Computed values

## TlO4F in F-43m
DFT (r2SCAN) results
mean atomic volume: 16 Å3/atom

## Ag3Ni in Pm-3m
DFT-PBE results
K0: 110 GPa

## MoW3Se8 in Pmm2, (010)-plane biaxial strain: +4.5%
HSE06@PBE results
calculated minimum direct energy gap: 1.492 eV

## Mn2BiScO6 in R3
PET-OMat-S (machine-learned potential) results
mean atomic volume: 12 Å3/atom

## Zn2PBr, freestanding sheet, uniaxial strain εxx = +1.5%, x ∥ shortest lattice vector
HSE06@PBE results
calculated minimum direct energy gap: 1.166 eV

## NaLaTi2O6 in I-42m
MACE-MPA-0 (machine-learned potential) results
remark: without LO-TO splitting
highest optical phonon frequency at Γ: 807 cm⁻¹

## WO2, freestanding sheet
revPBE results
average two-dimensional elastic modulus E2D: 229.5 N/m

## InN, (0001)-plane biaxial strain: +1%
DFT-PBEsol results
min. optical phonon freq. at Γ (imag. as negative): 85.95 cm⁻¹

## AlSc3N in Pm-3m, using the Sc3InN cell parameters
DFT-PBE results
K0: 94 GPa

## CrV4N5 in I4/m, using the Ti4CrN5 cell parameters
DFT (LDA) results
density of states N(E) averaged over approximately EF ± 0.2 eV: 0.911 states/eV per atom
electron spin polarization in an energy window around EF: 19.91 %
largest local magnetic moment (spin contribution): 2.360 μ_B

## NbTaTiC3 in P3m1
rev-vdW-DF2 results
density of states N(E) averaged over approximately EF ± 0.4 eV: 0.327 states/eV per atom
energy measured from that of the P-3m1 ordering with an unlike-pair fraction of 33%: -0.836 meV/atom

## MoMg2B6 in P6/mmm
PET-OMat-S (machine-learned potential) results
min. optical phonon freq. at Γ (imag. as negative): 117.3 cm⁻¹

## C2SiN4 in Pm
DFT-PBEsol results
formation energy: 0.1 eV atom⁻¹

## TiNb3Cu6Al2 in P-3m1
DFT-PBEsol results
mean atomic volume: 14 Å3/atom

## Al5InSb6 in Pmm2
optB88-vdW results
remark: doubtful: it includes the strain energy of another functional's geometry
formation energy: -0.2 eV atom⁻¹

## Zr2Hf2N3 in R3m, (10-10)-plane biaxial strain: -0.75%
PET-OMAD-S (machine-learned potential) results
strain energy per atom: 1.674 meV/atom
direction-averaged in-plane stress σip (positive for tension): -2.852 GPa